Computed values

According to PBEsol (partly with r2SCAN force constants) + T-matrix and Boltzmann transport, interstitial B in ZnInGaO4 in R3m (ordered model, charge +3, no free-carrier scattering, 1e20 defects/cm³, 300 K, relaxation-time approximation) (remark: the same calculation in r2SCAN missed its lab check on dopants that give free carriers; the defect's scattering is probably a little low; the real, disordered material conducts heat much less well) has a phonon frequency (below which 50% of the heat is carried) of 1.2 THz and a phonon mean free path (below which 50% of the heat is carried) of 230 nm.

At the r2SCAN + T-matrix and Boltzmann transport level, C(O) in rutile stannic oxide in P42/mnm (charge -1, 1 unpaired electron, no free-carrier scattering, 1e20 defects/cm³, 300 K, relaxation-time approximation) (remark: this method missed its lab check on dopants that give free carriers; the defect's scattering is probably a little low; leaves out scattering by the defect's spin or reorientation) shows a phonon frequency (below which 50% of the heat is carried) of 2.9 THz and a phonon mean free path (below which 50% of the heat is carried) of 81 nm.

According to HSE06 (partly with r2SCAN force constants) + T-matrix and Boltzmann transport, Ce(Ga) in wurtzite gallium(III) nitride (charge +1, no free-carrier scattering, 1e20 defects/cm³, 300 K, relaxation-time approximation) (remark: the same calculation in r2SCAN missed its lab check on dopants that give free carriers; the defect's scattering is probably a little low) has a phonon frequency (below which 50% of the heat is carried) of 3.6 THz and a phonon mean free path (below which 50% of the heat is carried) of 150 nm.